Computed values

HSE06 on r2SCAN+rVV10 geometries gives Gd-doped polar orthorhombic Hf₀.₅Zr₀.₅O₂ (Pca2₁) with Gd on 6.25% of cation sites and charge-compensating vacancies on 1.56% of O sites ((111) film at -1% biaxial strain, one quasi-random Hf15Zr15Gd2O63 cell, uniform polarization reversal with oxygen crossing the cation planes, through Pbcm) (remark: not checked against measurements) an energy barrier for polarization reversal of 165.3 meV per formula unit.
HSE06 ΔSCF on r2SCAN+rVV10 geometries gives a Zr atom (in Cl3Zr; bonded to 3 Cl, and to O of the surface) of reacted ZrCl4 (split into Cl3Zr (on O) and Cl (on Si)) on amorphous SiO2 with 4.1 Si-CH3 per nm² (coverage 0.69 per nm²) (remark: its lab check passed, but had no case like this; one small patch, and a learned potential made the glass; its calibration, in a metal, may not carry over; other products may be lower; less sure for a transition metal in a compound) a Zr 3d5/2 core-level binding energy (CLBE, from the surface's pre-adsorption vacuum level, aligned to one measured peak) of 187.89 eV.
scalar-relativistic PBE0 gives the isolated neutral H–La diatomic system (lowest electronic state found, relative to the separate atoms) (remark: not checked against measurements) an interatomic potential energy U(r) at r = 1.2 Å of 4.123 eV, an interatomic potential energy U(r) at r = 1.3 Å of 1.798 eV, an interatomic potential energy U(r) at r = 1.4 Å of 0.201 eV, an interatomic potential energy U(r) at r = 1.5 Å of -0.899 eV and an interatomic potential energy U(r) at r = 1.6 Å of -1.646 eV.
PBEsol on HSE06 geometries predicts that a Sr monovacancy (V_{Sr}) in antiferrodistortive TiSrO₃ (charge -1, spin 1/2, about C1 symmetry, nucleus: O with 2 Ti at 1.89 to 2.06 Å and 2 Sr at 2.64 to 2.74 Å, 2.71 Å from the atom with the most spin, mean of 2 alike) (remark: this charge is never the stable one; some of the distortion may be the host's own) has a ¹⁷O isotropic hyperfine coupling constant of -3.87 MHz, a ¹⁷O anisotropic hfi parameter (A∥ − a)/2 of -9.32 MHz, a ¹⁷O quadrupole coupling constant of -1.05 MHz and a spin-up minus spin-down electron count in the atom's Voronoi cell of 0.060 electrons.
DFT (r2SCAN) gives an As–Cl defect pair (As_{Si}–Clᵢ) in Si (charge 0, Cs symmetry, atom: the defect's Cl, with 1 Si as neighbours) an ωE (stiffest axis, all other atoms clamped) of 419 cm-1, an Einstein-oscillator wavenumber ν̃_E for one atom vibrating along its second-stiffest axis in an otherwise rigid lattice of 115 cm-1 and an Einstein-oscillator wavenumber ν̃_E for one atom vibrating along its axis of smallest force constant in an otherwise rigid lattice of 61 cm-1.
r2SCAN+rVV10 gives a free-standing (111) film of 5 cation layers cut from monoclinic (P21/c) Hf0.5Zr0.5O2 (Hf and Zr in alternate planes, with 1 × (O added as a peroxide) on each face per 49 Å² cell) (remark: not checked against measurements; the k-mesh can miss a band edge) an electron affinity χ referenced to the bulk CBM on the side with the higher vacuum level of 3.29 eV and an electron affinity χ of the lower-E_vac face, referenced to the bulk conduction band minimum of 3.21 eV.
hybrid DFT (HSE06) gives NiTiGe (space group #62) (r2SCAN structure, axes b < a < c) (remark: its Fermi surface is small, so slight doping could change this greatly) a ballistic conductance per unit area across the (111) plane of 0.0555 ×10¹⁵ S/m².
r2SCAN+rVV10 gives hcp Co (space group #194) a change in equilibrium volume relative to rev-vdW-DF2 of -1.2 %.